First-principles data

- WMo3Se2Te6 in Pm, neutral Se-on-Te antisite (site 1 of 6), 24-atom cell: HSE06 computed widest band gap in the vicinity of the Fermi level 1.215 eV, computed HOMO-LUMO energy gap ΔEHL 1.215 eV
- In5AlGa2Te8 in C2, #5: PET-OMat-S (machine-learned potential) compression modulus 19 GPa